DFT results

Calculations on CH2N(C)CH2(ads) → CH2NC(ads) + CH2(ads) on δ-Ni2Si(100) with Ni termination, axes b < a < c with rev-vdW-DF2 yield a dTS(N-C), breaking bond of 2.15 Å, an imaginary frequency of the transition state (magnitude, rigid slab) of 464 cm-1, a q_ads(TS), net Bader charge of -0.79 e and a ZPE difference between transition state and initial state of -0.12 eV.
With rev-vdW-DF2, we obtain for breakdown of CH3C(N)NC(CH2)CH2 already adsorbed on copper (111) into CH2C(CH2)N* and CH3CN* a dTS(N-C), breaking bond of 2.00 Å, an imaginary frequency of the transition state (magnitude, rigid slab) of 306 cm-1, a q_ads(TS), net Bader charge of -1.08 e and a ZPE difference between transition state and initial state of -0.08 eV.